Calculated properties

Calculations on K2Al2Po3Te (Fmm2, no. 42) with GGA-PBEsol yield a B_0 of 20 GPa. Calculations on ScAgZn2 (F-43m, no. 216) with HSE yield a B_0 of 86 GPa. With PET-MAD-S 1.6 (machine-learned potential), we obtain for ordered FrRb1.5K0.5H3 (Cm, no. 8) a B_0 of 13 GPa. With GGA-PBEsol, we obtain for Mo2VC2 (R-3m, no. 166) a B_0 of 300 GPa. Calculations on CsLiMgTe2 (C2/m, no. 12) with MACE-MPA-0 (machine-learned potential) yield a B_0 of 19 GPa. With PET-OMAD-S (machine-learned potential), we obtain for ordered AlP0.5As0.25Sb0.25 (I-4, no. 82) a B_0 of 69 GPa. Calculations on Pb4CdTe5 (R-3m, no. 166) with GGA-PBEsol yield a B_0 of 47 GPa. Calculations on MgAg4Sn (F-43m, no. 216) with HSE yield a B_0 of 73 GPa. With GGA-PBEsol, we obtain for NiZn2Si (I4/mmm) a B_0 of 139 GPa. Calculations on In2Ga2N3Sb (Amm2, no. 38) with HSE yield a B_0 of 71 GPa. With GGA-PBEsol, we obtain for ZnGa2SnN4 (Pmm2, no. 25) a B_0 of 162 GPa. Calculations on K5InO2S (P4/mmm, no. 123) with SevenNet-l3i5 (machine-learned potential) yield a B_0 of 28 GPa.